RuZn2Si, (10-10) film, about 10 Å thick (on the ordered crystal's own axes), with Rh for the outermost Ru
functional: DFT-HSE06
work function: 4.21 eV

Mn1 Pt1 Se4 (C2/m), two-dimensional structure, 1 layer
functional: rev-vdW-DF2+U
remark: not the ground state; doubtful
work function: 5.52 eV

F1 N5 Y6(010) surface (C2/m), 10.3 Å film
functional: AM05
work function: 2.11 eV

Nb3 Si2(101) surface (P4/mbm), 7.7 Å film
functional: DFT-PBEsol
work function: 3.92 eV

Mo2 Ni1 Ru1, (100)-cut slab, about 8 Å thick ({110} on the underlying tetragonal axes), with Cu for the outermost Ni
functional: DFT-r2SCAN
work function: 4.38 eV

Co1 Pd1 V2(110) surface (P4/mmm), 3.7 Å film
functional: r2SCAN+rVV10
work function: 4.55 eV

TaPt2 (Pnma), (001) surface, 8.5 Å film
functional: r2SCAN+D3(BJ)
work function: 4.18 eV

LaFeSi2 (Cmcm), (100) surface, 10.3 Å film
functional: DFT-PBEsol
work function: 3.60 eV

Fe1 Pd3 Ti4(110) surface (P4/mmm), 8.0 Å film
functional: DFT-HSE06
work function: 4.07 eV

Nb2VSi2 (P4/mbm), (101) surface, 12.4 Å film
functional: DFT-HSE06
work function: 3.86 eV

Co1 Cu1 Ru1, (10-10)-cut slab, about 9 Å thick, with Ni for the outermost Cu
functional: DFT-PBEsol
work function: 4.81 eV

Ga1 Pt5 Zn4(110) surface (P4/mmm), 8.0 Å film
functional: DFT-HSE06
work function: 4.68 eV

Ag3 Mg4 Sn1(11-20) surface (R-3m), 9.5 Å film
functional: DFT (LDA)
work function: 3.89 eV

Cr1 Ir2 Rh1(010) surface (Ama2), 9.3 Å film
functional: DFT (LDA)
remark: doubtful
work function: 5.23 eV

D019 WIr3(0001) surface, 6.6 Å film
functional: optB88-vdW
work function: 5.63 eV

Ga2 Pd1 Ru1(110) surface (P4/mmm), 8.6 Å film
functional: DFT (LDA)
work function: 4.94 eV

Bi2 Ga1 In6(110) surface (C2/m), 9.3 Å film
functional: r2SCAN+D4+SOC
work function: 3.94 eV

tetragonal Cs2AgF4(100) surface, 11.1 Å film
functional: DFT-r2SCAN
work function: 5.02 eV

Al1 Ti2(001) surface (Pnma), 12.6 Å film
functional: HSEsol
work function: 3.79 eV

Pd2InAl, (110) film, about 9 Å thick, with Ga for the outermost Al
functional: DFT-HSE06
work function: 4.57 eV

Ca5RhPd4 (P4/mmm), (101) surface, 10.3 Å film
functional: DFT-PBEsol
work function: 2.86 eV

N5 Nb2 Zr3(100) surface (C2/m), 13.8 Å film
functional: WC
work function: 4.21 eV

Mg2Si (Fm-3m), (311) surface, 5.7 Å film
functional: N12
work function: 4.15 eV

Ge1 Si3 V1 W1(110) surface (P4mm), 6.8 Å film
functional: DFT (LDA)
work function: 4.52 eV

C1 Cu1 Nb2 S2(11-20) surface (P3m1), 10.0 Å film
functional: DFT-HSE06
work function: 4.43 eV

Fe2 Ge1 Mn1, (110)-cut slab, about 8 Å thick
functional: AM05
work function: 4.44 eV

Ge1 O4 Ti1, (100)-cut slab, about 9 Å thick (on the ordered crystal's own axes), with Nb for the outermost Ti
functional: DFT-PBEsol
remark: doubtful
work function: 4.51 eV

Hf6 Sn2 Zn1(10-10) surface (P-62m), 19.8 Å film
functional: r2SCAN+SOC
work function: 4.07 eV

θ-CuGa2(001) surface (P4/mmm), 5.8 Å film
functional: DFT-PBEsol
remark: doubtful
work function: 4.52 eV

YNb2Ru3 (P4/mmm), (110) surface, 4.4 Å film
functional: DFT-r2SCAN
work function: 3.96 eV

B1 Hf4 In2 N1(10-10) surface (P-3m1), 11.5 Å film
functional: DFT-PBEsol
work function: 3.73 eV

Mo1 Ta2 Ti6(11-20) surface (P-3), 11.8 Å film
functional: DFT-HSE06
work function: 3.44 eV